First-principles data

r²SCAN+rVV10 gives manganese platinum germanide (Mn$_{2}$Pt$_{5}$Ge) in Pbam a formation energy of -0.59 eV per atom.

phonons alone in r²SCAN, at 300 K gives COTi$_{4}$ in I4$_{1}$md a mean free path of electrons at 300 K in r2SCAN, with any correction for spin-orbit coupling of 6.5 nm and a phonon-limited resistivity at 300 K of 37.25 μΩ cm.

r²SCAN gives HoRu₃C in Pm3̄m a bulk modulus of 237 GPa.

PBEsol with the coupling to phonons gives Ba$_{2}$AuIn$_{5}$ intermetallic in Amm2 a Sommerfeld coefficient γ of 10.68 mJ/(mol K²).